Calculated properties

r²SCAN run on Hf3S5Te in P3m1 (remark: doubtful) finished: density of electronic states g(E) within roughly 0.4 eV on either side of the Fermi level = 0.177 states/eV per atom
GGA-PBEsol run on hafnium zirconium oxide (HfZr2O) in Pnna, orthorhombic, neutral Zr_i defect, simulation box of 32 atoms finished: density of electronic states g(E) within roughly 0.4 eV on either side of the Fermi level = 0.636 states/eV per atom
DFT-LDA run on Ru5Ni in R32 finished: density of electronic states g(E) within roughly 0.4 eV on either side of the Fermi level = 0.993 states/eV per atom
HSE run on AuAg2 intermetallic in I4/mmm, tetragonal, neutral V_Au defect, simulation box of 27 atoms finished: density of electronic states g(E) within roughly 0.4 eV on either side of the Fermi level = 0.228 states/eV per atom
vdW-DF2 run on Ga5AlSn in P4/mmm, neutral Ga-on-Sn antisite, 28-atom cell finished: density of electronic states g(E) within roughly 0.4 eV on either side of the Fermi level = 0.419 states/eV per atom
HSE run on BaSr2Ca3 intermetallic in P4/mmm, tetragonal, Mg_Sr defect, 1/8 substitution finished: density of electronic states g(E) within roughly 0.4 eV on either side of the Fermi level = 1.133 states/eV per atom
HSE run on TaRe3S4Te4 in R3m, rhombohedral, vanadium substitutional on Ta, 1/4 substitution finished: density of electronic states g(E) within roughly 0.4 eV on either side of the Fermi level = 0.272 states/eV per atom
mBEEF run on NbW3Se7Te in P3m1, neutral Se vacancy (site 3 of 7), 48-atom cell finished: density of electronic states g(E) within roughly 0.4 eV on either side of the Fermi level = 0.327 states/eV per atom
HSE run on Ge6Si5C in Pm, P substituting for Si (site 2 of 5), 1 in 10 finished: density of electronic states g(E) within roughly 0.4 eV on either side of the Fermi level = 0.124 states/eV per atom
r²SCAN run on hafnium zirconium tungsten carbide (Hf2Zr2WC5) in R3m, rhombohedral, Na_Hf defect (site 2 of 2), 1/6 substitution finished: density of electronic states g(E) within roughly 0.4 eV on either side of the Fermi level = 0.324 states/eV per atom
r2SCAN+rVV10 run on NbSiSb in P4/nmm, tetragonal finished: density of electronic states g(E) within roughly 0.4 eV on either side of the Fermi level = 0.198 states/eV per atom
r2SCAN+D3(BJ) run on Mo4ReS9Te in Cm, monoclinic finished: density of electronic states g(E) within roughly 0.4 eV on either side of the Fermi level = 0.403 states/eV per atom, DOS spin polarization near EF = 8.30 %, max. atomic spin moment ms = 0.420 μB
HISS run on IrAgCu2Al4 intermetallic in P3m1, trigonal finished: density of electronic states g(E) within roughly 0.4 eV on either side of the Fermi level = 0.181 states/eV per atom
r²SCAN run on Ta3Mo5 intermetallic in I4mm, tetragonal, Ti_Ta defect (next to 8 Mo and 6 Ta), 1/12 substitution finished: density of electronic states g(E) within roughly 0.4 eV on either side of the Fermi level = 0.552 states/eV per atom
optB86b-vdW run on ordered TiPtS1.5Se2.5 in Pm, monoclinic, Cl_S defect (site 3 of 3), dopant: Cl, 16.7% finished: density of electronic states g(E) within roughly 0.4 eV on either side of the Fermi level = 0.397 states/eV per atom
GGA-PBEsol run on PtPbAsO6 in P312, trigonal, neutral Pt_i defect, simulation box of 27 atoms finished: density of electronic states g(E) within roughly 0.4 eV on either side of the Fermi level = 0.310 states/eV per atom
r2SCAN+rVV10 run on Nb2MoRu in Fm-3m, Pb substituting for Mo, 1 in 8 finished: density of electronic states g(E) within roughly 0.4 eV on either side of the Fermi level = 0.568 states/eV per atom
r2SCAN+rVV10 run on nickel hydride (Ni2H) in P-3m1, trigonal finished: density of electronic states g(E) within roughly 0.4 eV on either side of the Fermi level = 1.037 states/eV per atom, DOS spin polarization near EF = -57.67 %, max. atomic spin moment ms = 0.383 μB
v2-sregTM run on Ta3Pt5 intermetallic in Cmmm, orthorhombic finished: density of electronic states g(E) within roughly 0.4 eV on either side of the Fermi level = 0.663 states/eV per atom
HSE run on NbMo3Se4Te4 in P3m1, I substituting for Te (site 2 of 4), 6.25% I finished: density of electronic states g(E) within roughly 0.4 eV on either side of the Fermi level = 0.179 states/eV per atom
r2SCAN+D3(BJ)-ATM run on titanium germanide (Ti5Ge3) in Fmmm, orthorhombic, neutral Ge_Ti defect (14-fold site), simulation box of 32 atoms finished: density of electronic states g(E) within roughly 0.4 eV on either side of the Fermi level = 0.844 states/eV per atom
HSE06+D3(BJ) run on TaSn3S4Se4 in P2/m, I substituting for Se (next to 3 Sn), 1 in 8 finished: density of electronic states g(E) within roughly 0.4 eV on either side of the Fermi level = 0.203 states/eV per atom
GGA-PBEsol run on Cr (elemental chromium) in Pm-3n, cubic, Na_Cr defect (12-fold site), 1/32 substitution finished: density of electronic states g(E) within roughly 0.4 eV on either side of the Fermi level = 0.922 states/eV per atom
vdW-DF3-opt2 run on ordered TaW0.5Mo2.5N4 in P3m1, trigonal, P_N defect (site 3 of 8), dopant: P, 12.5% finished: density of electronic states g(E) within roughly 0.4 eV on either side of the Fermi level = 0.414 states/eV per atom